With r2SCAN+rVV10, we obtain for HfCl4 adsorbed on a full inhibitor layer of trimethoxy(propyl)silane (bound by Si(nPr)(OMe)3 → SiC6H15O3* + ½ H2; 1.4 per nm²), less one molecule per cell, on Co (0001), bare (A = 1.47 nm² per cell) (remark: not checked against measurements; the inhibitors move aside, over an unknown barrier) a molecular adsorption energy, E(surface + molecule) − E(surface) − E(molecule) of -2.35 eV.
Calculations on MoO2Cl2 adsorbed on a full inhibitor layer of aniline (bound by aniline → C6H6N* + ½ H2; 3.7 per nm²) on Cu (110), bare (A = 1.08 nm² per cell) with optB88-vdW//r2SCAN+rVV10 (remark: not checked against measurements; it binds more strongly between the inhibitors) yield a molecular adsorption energy, E(surface + molecule) − E(surface) − E(molecule) of -0.79 eV.
Calculations on MoCl5 adsorbed on a full inhibitor layer of aniline (bound by aniline + OH* → C6H6N* + H2O; 3.8 per nm²) on native-oxide model for ruthenium consisting of a disordered RuO2 layer on Ru(0001) with 3.8 OH per square nanometre (A = 1.57 nm² per cell) with r2SCAN+rVV10 (remark: not checked against measurements; one patch of a glass that a learned potential made; the adsorbed precursor is ionized, so this holds only at about one per cell) yield a molecular adsorption energy, E(surface + molecule) − E(surface) − E(molecule) of -1.12 eV.
Calculations on Mo(CO)6 adsorbed on hydroxylated hexagonal La2O3(0001), with 10.0 OH per nm² (1.20 nm² cell) with ωB97M-V//r2SCAN+rVV10 (remark: not checked against measurements; a lower, reacted state exists; the slab has a lower form; the surface has many forms, and lower ones may exist) yield a molecular adsorption energy, E(surface + molecule) − E(surface) − E(molecule) of -0.54 eV.
Calculations on trichloro(cyclopentadienyl)hafnium adsorbed on a full inhibitor layer of aniline (bound by aniline → C6H6N* + ½ H2; 2.7 per nm²) on W (110), bare (A = 1.48 nm² per cell) with r2SCAN+rVV10 (remark: not checked against measurements) yield a molecular adsorption energy, E(surface + molecule) − E(surface) − E(molecule) of -0.77 eV.
Calculations on Mo(CO)6 adsorbed on a full inhibitor layer of butanal (bound by butanal → C4H7O* + ½ H2; 5.6 per nm²), less one molecule per cell, on bare (100) face of TiN (A = 1.78 nm² per cell) with r2SCAN+rVV10 (remark: not checked against measurements) yield a molecular adsorption energy, E(surface + molecule) − E(surface) − E(molecule) of -0.57 eV.
Calculations on MoF6 adsorbed on bare amorphous HfO2 (1.19 nm² cell) with optB88-vdW//r2SCAN+rVV10 (remark: not checked against measurements; a lower, reacted state exists; includes a rearrangement of the surface; one patch of a glass that a learned potential made) yield a molecular adsorption energy, E(surface + molecule) − E(surface) − E(molecule) of -2.63 eV.
With rev-vdW-DF2//r2SCAN+rVV10, we obtain for trihydrido(trimethylamine)aluminium adsorbed on a full inhibitor layer of (dimethylamino)trimethylsilane (bound by SiMe3(NMe2) + H* → SiC3H9* + C2H7N; 2.8 per nm²) on a-SiO2 with a surface OH coverage of 4.1 per nm² (A = 1.45 nm² per cell) (remark: not checked against measurements; one patch of a glass that a learned potential made; the slab has a lower form) a molecular adsorption energy, E(surface + molecule) − E(surface) − E(molecule) of -0.39 eV.
Calculations on tris(acetylacetonato)rhodium adsorbed on Ru (0001), bare (A = 1.57 nm² per cell) with rev-vdW-DF2//r2SCAN+rVV10 (remark: this method missed its lab check on desorption; crowded by its periodic images; the adsorbed molecule has a nearly broken bond) yield a molecular adsorption energy, E(surface + molecule) − E(surface) − E(molecule) of -3.51 eV.
With HSE06-D3(BJ)//r2SCAN+rVV10, we obtain for tetrakis(dimethylamido)hafnium adsorbed on a full inhibitor layer of 3-hexyne (bound by hexyne + H* → C6H11*; 2.8 per nm²), less one molecule per cell, on native oxide of Co metal (wurtzite CoO(0001) model, 5.7 bridging OH groups per nm²) (A = 1.40 nm² per cell) (remark: not checked against measurements; it binds more strongly between the inhibitors) a molecular adsorption energy, E(surface + molecule) − E(surface) − E(molecule) of -0.95 eV.
Calculations on tetrakis(dimethylamido)hafnium adsorbed on a full inhibitor layer of butanethiol (bound by BuSH → C4H9S* + ½ H2; 5.0 per nm²) on Mo(110) surface covered by half a monolayer of oxygen on triply coordinated sites in a (2×1) pattern (A = 1.82 nm² per cell) with r2SCAN+rVV10 (remark: not checked against measurements) yield a molecular adsorption energy, E(surface + molecule) − E(surface) − E(molecule) of -0.72 eV.
Calculations on MoOCl4 adsorbed on Si0.5Ge0.5(100)-(2×1) slab with one H adsorbed on each atom of the surface dimers (A = 1.22 nm² per cell) with rev-vdW-DF2//r2SCAN+rVV10 (remark: not checked against measurements; an electron probably moves on adsorption; one random arrangement of the alloy) yield a molecular adsorption energy, E(surface + molecule) − E(surface) − E(molecule) of -0.84 eV.